Simulation summary

Crystal	Symmetry	System	Functional	Remark	Defect formation energy [eV]
hexagonal diamond silicon	-	neutral H interstitial, 36-site supercell, all Δμ = 0 relative to the elemental phases	DFT (PBEsol)	doubtful: it includes the strain energy of another functional's geometry	1.3
ordered Fe2Sb0.5As0.5	P4mm	neutral Sb antisite on the As site, 24-site supercell, all Δμ = 0 relative to the elemental phases	DFT (PBEsol)	-	0.4
ZrN	Cmcm	neutral Zr vacancy, under +2.25% of biaxial strain in the (10-10) plane, 32-atom cell, Zr-rich	LAK	doubtful: it includes the strain energy of another functional's geometry	3.6
Si4Ge3Sn	P3m1	neutral Ge vacancy (next to 4 Si), 32-atom cell, from the pure elements	DFT-LDA	doubtful: it includes the strain energy of another functional's geometry	3.2
1T-titanium diselenide	-	neutral Se-site vacancy, 27-atom host supercell, Ti-rich regime	MACE-MPA-0 (machine-learned potential)	doubtful: it includes the strain energy of another functional's geometry	-0.1
TaMo3S6Se2	Imm2	neutral Se vacancy, 24-atom cell, from the pure elements	optB88-vdW	doubtful: it includes the strain energy of another functional's geometry	2.5
ordered In0.8Ga0.2As	Cm	neutral As-site vacancy (site 4 of 5), 30-site supercell, all Δμ = 0 relative to the elemental phases	r2SCAN meta-GGA	-	2.8
ordered Ga1.5Al0.5NAs	P3m1	neutral native As interstitial, 32-site supercell, all Δμ = 0 relative to the elemental phases	vdW-DF-C09	doubtful: it includes the strain energy of another functional's geometry	2.1
Ti3SrBa2O9	P4mm	neutral Ba-site vacancy (site 1 of 2), 30-site supercell, all Δμ = 0 relative to the elemental phases	DFT (PBEsol)	-	8.9
C15 Mo2Hf	-	neutral Mo antisite on the Hf site, 24-atom host supercell, Mo-rich regime	r2SCAN meta-GGA	-	1.1
ordered Sn0.0625Ge0.9375	P3m1	neutral Ge-site vacancy (site 1 of 15), 48-atom host supercell, Sn-rich regime	r2SCAN meta-GGA	doubtful	2.6
TiMoS2Se2	P3m1	neutral Se vacancy (next to 3 Mo), 24-atom cell, from the pure elements	r2SCAN+D3(BJ)	-	3.4
ordered Ge0.6Si0.4	R-3m	neutral Ge antisite on the Si site (next to 4 Ge), 30-atom host supercell, Ge-rich regime	PET-OMat-S (machine-learned potential)	-	0.0
VMoS3Se	P3m1	neutral S-site vacancy (site 3 of 3), 24-site supercell, all Δμ = 0 relative to the elemental phases	PBE+D3(BJ)	-	3.4
NbWMo2S8	P1	neutral H interstitial, 24-atom cell, from the pure elements	r2SCAN+D3(BJ)-ATM	doubtful: it includes the strain energy of another functional's geometry	-0.2
Al4PAs2Sb	P3m1	neutral Al vacancy (next to 4 As), 32-atom cell, from the pure elements	DFT-LDA	doubtful: it includes the strain energy of another functional's geometry	3.7
In5GaN6	P3m1	neutral H interstitial, 36-atom cell, from the pure elements	MACE-MPA-0 (machine-learned potential)	-	0.2
galena (lead sulfide)	Fm-3m	neutral S antisite on the Pb site, 32-atom host supercell, Pb-rich regime	BLYP	doubtful: it includes the strain energy of another functional's geometry	4.0
Ga3AsSb2	P3m1	neutral Cu interstitial, 24-site supercell, all Δμ = 0 relative to the elemental phases	PET-OMat-S (machine-learned potential)	-	1.2
Ru6MoNb	P4/mmm	neutral Nb-site vacancy, in-plane strain: +2% biaxial, plane: (001), cell size: 32 atoms, μ_i = μ_i(pure element)	PET-OMAD-S (machine-learned potential)	-	4.8
willemite-II Si3N4	I-43d	neutral N interstitial, 56-atom cell, N-rich	DFT (PBEsol)	-	4.5
ordered Mg0.5Zn0.5O	P3m1	neutral O-site vacancy (next to 1 Mg and 3 Zn), in-plane strain: -4.5% biaxial, plane: (0001), cell size: 36 atoms, μ_i = μ_i(pure element)	MACE-MPA-0 (machine-learned potential)	-	4.3
RhTe2	Pa-3	neutral Rh-on-Te antisite, 24-atom cell, Te-rich	DFT (PBEsol)	-	3.4
Ti2Mo2C3	R3m	neutral Ti vacancy (site 2 of 2), 28-atom cell, from the pure elements	DFT (PBEsol)	-	3.9
ScSb3Se2Te4	-	neutral Te antisite on the Se site (3-fold site) in a sheet, 20-site supercell, all Δμ = 0 relative to the elemental phases	DFT (PBE)	-	0.5
ordered Mo0.875W0.125	Im-3m	neutral Mo antisite on the W site, 32-atom host supercell, Mo-rich regime	DFT (PBE)	doubtful: it includes the strain energy of another functional's geometry	0.1
ordered Ge2.5Si0.5N4	F-43m	neutral N-site vacancy (next to 3 Ge and 1 Si), 28-site supercell, all Δμ = 0 relative to the elemental phases	vdW-DF	doubtful: it includes the strain energy of another functional's geometry	3.2
rutile titanium dioxide	P42/mnm	neutral H interstitial, 24-atom host supercell, Ti-rich regime	PET-OMat-S (machine-learned potential)	-	0.0
RuWSi	P31m	neutral W antisite on the Si site (3-fold site), 27-site supercell, all Δμ = 0 relative to the elemental phases	r2SCAN meta-GGA	-	2.2
LuLaCO	R3m	neutral C-site vacancy, 28-site supercell, all Δμ = 0 relative to the elemental phases	DFT (PBEsol)	-	-0.2
AlGa3In2As6	Cm	neutral As-site vacancy (site 6 of 6), 36-site supercell, all Δμ = 0 relative to the elemental phases	DFT (PBEsol)	doubtful	3.5
ordered NbAs0.5P0.5	Cm	neutral As antisite on the P site (site 1 of 3), 36-site supercell, all Δμ = 0 relative to the elemental phases	PET-MAD-S 1.6 (machine-learned potential)	-	0.6